First-principles data

r²SCAN+rVV10 run on C20H12O5W [P-1, #2] finished: 2p orbital population per O atom (occupied states) = 4.3, VBM-referenced center of mass of the occupied O 2p partial DOS = -6.60 eV
r²SCAN run on CeF7Tl3 [Cm, #8] finished: 4f orbital population per Ce atom (occupied states) = 0.8, VBM-referenced center of mass of the occupied Ce 4f partial DOS = -2.20 eV, 2p orbital population per F atom (occupied states) = 5.5, VBM-referenced center of mass of the occupied F 2p partial DOS = -2.59 eV
r²SCAN+rVV10 run on Cs2SiTeSeS [C2/m] finished: 5p orbital population per Cs atom (occupied states) = 6.0, VBM-referenced center of mass of the occupied Cs 5p partial DOS = -8.20 eV, 3p orbital population per Si atom (occupied states) = 2.3, 5s orbital population per Te atom (occupied states) = 1.8, VBM-referenced center of mass of the occupied Te 5s partial DOS = -9.81 eV, 5p orbital population per Te atom (occupied states) = 4.8
r²SCAN run on MnCo2NiN [P4/mmm] finished: 2p orbital population per N atom (occupied states) = 4.3, occupied N 2p band center relative to the Fermi level = -6.87 eV
r²SCAN run on GaGe3Ni4 [Cm, #8] finished: 4s orbital population per Ge atom (occupied states) = 1.5, occupied Ge 4s band center relative to the Fermi level = -9.21 eV, 4p orbital population per Ge atom (occupied states) = 2.8, occupied Ge 4p band center relative to the Fermi level = -4.24 eV
r²SCAN+rVV10 run on Cs2KNp3S8 [R3m, #160] finished: 5p orbital population per Cs atom (occupied states) = 6.0, VBM-referenced center of mass of the occupied Cs 5p partial DOS = -8.15 eV, 3p orbital population per K atom (occupied states) = 6.0, VBM-referenced center of mass of the occupied K 3p partial DOS = -13.96 eV, 6d orbital population per Np atom (occupied states) = 2.3, 5f orbital population per Np atom (occupied states) = 3.9
r²SCAN+rVV10 run on La3SbSi [Cmmm, #65] finished: 5d orbital population per La atom (occupied states) = 2.1, occupied La 5d band center relative to the Fermi level = -1.79 eV, 4f orbital population per La atom (occupied states) = 0.1, occupied La 4f band center relative to the Fermi level = -1.32 eV, 3p orbital population per Si atom (occupied states) = 2.9, occupied Si 3p band center relative to the Fermi level = -1.54 eV
r²SCAN+rVV10 run on O3RhTl3 [P21/m, #11] finished: 2p orbital population per O atom (occupied states) = 4.9, occupied O 2p band center relative to the Fermi level = -4.11 eV
r²SCAN run on LaAuAl2 [Cmcm] finished: 5d orbital population per La atom (occupied states) = 2.4, occupied La 5d band center relative to the Fermi level = -2.70 eV, 4f orbital population per La atom (occupied states) = 0.2, occupied La 4f band center relative to the Fermi level = -2.16 eV, 5d orbital population per Au atom (occupied states) = 9.5, occupied Au 5d band center relative to the Fermi level = -5.64 eV
r²SCAN run on LiO8Tc2Tl [C2/m, #12] finished: 6s orbital population per Tl atom (occupied states) = 1.9, VBM-referenced center of mass of the occupied Tl 6s partial DOS = -1.91 eV, 6p orbital population per Tl atom (occupied states) = 0.4, VBM-referenced center of mass of the occupied Tl 6p partial DOS = -3.08 eV, 4d orbital population per Tc atom (occupied states) = 4.2, VBM-referenced center of mass of the occupied Tc 4d partial DOS = -4.62 eV
r²SCAN run on ordered La3In0.8Al0.2 [P4/mmm, #123] finished: 5p orbital population per In atom (occupied states) = 2.1, occupied In 5p band center relative to the Fermi level = -1.20 eV, 3p orbital population per Al atom (occupied states) = 2.1, occupied Al 3p band center relative to the Fermi level = -1.18 eV
r²SCAN run on Ag3Pd6Ta [P21/m, #11] finished: 5d orbital population per Ta atom (occupied states) = 3.6, occupied Ta 5d band center relative to the Fermi level = -3.62 eV, 4d orbital population per Pd atom (occupied states) = 9.3, occupied Pd 4d band center relative to the Fermi level = -2.93 eV, 4d orbital population per Ag atom (occupied states) = 9.8, occupied Ag 4d band center relative to the Fermi level = -4.40 eV